Bi2RuAlO6 (bismuth ruthenium aluminum oxide) [No. 148] by LAK => density of states N(E) averaged over approximately EF ± 0.2 eV 0.408 states/eV per atom, spin polarisation in the vicinity of the Fermi level -99.99 %, largest local spin magnetic moment μ_spin 0.760 μB
Mo2ReS5Se, free-standing 2D crystal, -1% uniaxial strain along a shortest lattice vector by WC => density of states N(E) averaged over approximately EF ± 0.2 eV 0.497 states/eV per atom
CuInO2 (copper indium oxide) [No. 156] by GGA-PBE => density of states N(E) averaged over approximately EF ± 0.2 eV 0.448 states/eV per atom, average vF 1.865 10⁵ m/s
Ag-Sn compound AgSn3 [No. 187] by GGA-PBEsol => density of states N(E) averaged over approximately EF ± 0.2 eV 0.469 states/eV per atom, average vF 9.535 10⁵ m/s
Ba-Gd compound BaGd [No. 221], +2% biaxial strain in the (001) plane by DFT-LDA (remark: doubtful) => density of states N(E) averaged over approximately EF ± 0.2 eV 3.455 states/eV per atom, spin polarisation in the vicinity of the Fermi level -46.13 %
VTa2NbC4 (vanadium tantalum niobium carbide) [No. 25], -0.75% uniaxial strain along [100] by GGA-PBEsol (remark: doubtful: the average over energy may be far from the value at the Fermi level itself, and can even change the other way) => density of states N(E) averaged over approximately EF ± 0.2 eV 0.405 states/eV per atom
Fe-Rh-Pd compound FeRhPd2 [No. 225], on the lattice of FeCoPd2 by rSCAN => density of states N(E) averaged over approximately EF ± 0.2 eV 1.132 states/eV per atom, average vF 2.946 10⁵ m/s, spin polarisation in the vicinity of the Fermi level -12.37 %, largest local spin magnetic moment μ_spin 3.356 μB
IrPtO4 (iridium platinum oxide) [No. 164], +1.6% biaxial strain in the (0001) plane by r²SCAN+rVV10 => density of states N(E) averaged over approximately EF ± 0.2 eV 0.462 states/eV per atom, total energy per atom referenced to zero strain 8.628 meV per atom, half-trace of the in-plane stress tensor (compression negative) 7.545 GPa
NiSe (nickel selenide) [No. 225], at 3 GPa by GGA-PBEsol => density of states N(E) averaged over approximately EF ± 0.2 eV 0.700 states/eV per atom, average vF 7.213 10⁵ m/s, arithmetic mean of the Voigt and Reuss shear moduli 39.42 GPa, VRH Young's modulus 108.5 GPa, elastic stiffness c11 291.7 GPa, elastic stiffness c12 74.42 GPa
B2 PtMn by r²SCAN (remark: not the ground state) => density of states N(E) averaged over approximately EF ± 0.2 eV 0.446 states/eV per atom, average vF 7.362 10⁵ m/s, spin polarisation in the vicinity of the Fermi level -31.51 %, largest local spin magnetic moment μ_spin 4.101 μB, total energy with respect to the P4/mmm structure 19.84 meV per atom; vs measured: PtMn (P4/mmm): ordered moment = 4.3 μB (for Mn, atomically ordered)
Ti-Co-Ni-Al compound TiCoNi2Al4 [No. 6] by GGA-PBEsol => density of states N(E) averaged over approximately EF ± 0.2 eV 0.584 states/eV per atom
ZrRuN2 [P4/mmm], on the lattice of ZrCrN2 by r²SCAN => density of states N(E) averaged over approximately EF ± 0.2 eV 0.555 states/eV per atom, average vF 3.457 10⁵ m/s, spin polarisation in the vicinity of the Fermi level -48.41 %, largest local spin magnetic moment μ_spin 0.344 μB
PdPt3SiGe3 [No. 6] by DFT-LDA => density of states N(E) averaged over approximately EF ± 0.2 eV 0.272 states/eV per atom
InScMn2O6 [P-3m1], -3.6% biaxial strain in the (0001) plane, other dimensions held by DFT-LDA => density of states N(E) averaged over approximately EF ± 0.2 eV 0.127 states/eV per atom, spin polarisation in the vicinity of the Fermi level -30.70 %, largest local spin magnetic moment μ_spin 3.458 μB
MnHgSSe [No. 156] by GGA-PBEsol (remark: doubtful) => density of states N(E) averaged over approximately EF ± 0.2 eV 0.079 states/eV per atom, spin polarisation in the vicinity of the Fermi level 17.47 %
FeBr2 (iron bromide), free-standing 2D crystal by revPBE => density of states N(E) averaged over approximately EF ± 0.2 eV 0.817 states/eV per atom, spin polarisation in the vicinity of the Fermi level -100 %, largest local spin magnetic moment μ_spin 3.488 μB
W-Nb compound WNb2 [No. 164] by GGA-PBE => density of states N(E) averaged over approximately EF ± 0.2 eV 0.950 states/eV per atom
CaCu5-type LaCu5 [P6/mmm] by GGA-PBEsol => density of states N(E) averaged over approximately EF ± 0.2 eV 0.655 states/eV per atom
L12 PtNi3 [No. 221] by WC => density of states N(E) averaged over approximately EF ± 0.2 eV 1.582 states/eV per atom, spin polarisation in the vicinity of the Fermi level -67.65 %, largest local spin magnetic moment μ_spin 0.746 μB
Pt2NiCd [C2/m], +1% biaxial strain in the (010) plane, other dimensions held by DFT-LDA => density of states N(E) averaged over approximately EF ± 0.2 eV 0.999 states/eV per atom, average vF 3.288 10⁵ m/s, half-trace of the in-plane stress tensor (compression negative) 4.768 GPa
Ag-Mn-Sn compound Ag2MnSn [No. 225] by GGA-PBEsol => density of states N(E) averaged over approximately EF ± 0.2 eV 0.327 states/eV per atom, average vF 7.239 10⁵ m/s, spin polarisation in the vicinity of the Fermi level -33.27 %, largest local spin magnetic moment μ_spin 3.941 μB
C15 ScAl2 [Fd-3m] by r²SCAN => density of states N(E) averaged over approximately EF ± 0.2 eV 0.561 states/eV per atom
Fe-Pt-Pd-Ni compound FePtPdNi [No. 10] by GGA-PBE => density of states N(E) averaged over approximately EF ± 0.2 eV 1.119 states/eV per atom, average vF 2.814 10⁵ m/s, spin polarisation in the vicinity of the Fermi level -66.84 %, largest local spin magnetic moment μ_spin 3.171 μB
Pb2ZnTe3 (lead zinc telluride) [No. 139], at 2 GPa by GGA-PBEsol (remark: doubtful) => density of states N(E) averaged over approximately EF ± 0.2 eV 0.097 states/eV per atom
HfTiSiGe [Pmm2], at 4 GPa by GGA-PBEsol => density of states N(E) averaged over approximately EF ± 0.2 eV 0.524 states/eV per atom
double perovskite Sr2CrMoO6 [No. 225] by r²SCAN => density of states N(E) averaged over approximately EF ± 0.2 eV 0.225 states/eV per atom, spin polarisation in the vicinity of the Fermi level -100 %
GePb2 [P-3m1] by revPBE => density of states N(E) averaged over approximately EF ± 0.2 eV 0.232 states/eV per atom
Ti-Co-Al compound Ti2Co3Al3 [No. 115], +1.5% biaxial strain in the (001) plane by RPBE => density of states N(E) averaged over approximately EF ± 0.2 eV 0.977 states/eV per atom
BaSrFeBiO6 [No. 216], at 8 GPa by GGA-PBE (remark: not the ground state; doubtful) => density of states N(E) averaged over approximately EF ± 0.2 eV 0.163 states/eV per atom, spin polarisation in the vicinity of the Fermi level -80.88 %
InGe (indium germanide) [No. 221] by GGA-PBEsol => density of states N(E) averaged over approximately EF ± 0.2 eV 0.490 states/eV per atom, average vF 12.43 10⁵ m/s
BaSrCr2O6 (barium strontium chromium oxide) [No. 225] by GGA-PBE => density of states N(E) averaged over approximately EF ± 0.2 eV 0.735 states/eV per atom, largest local spin magnetic moment μ_spin 1.406 μB
Eu2PtAu [Fm-3m], +2.4% biaxial strain in the (001) plane by GGA-PBE (remark: doubtful) => density of states N(E) averaged over approximately EF ± 0.2 eV 1.374 states/eV per atom, spin polarisation in the vicinity of the Fermi level 66.75 %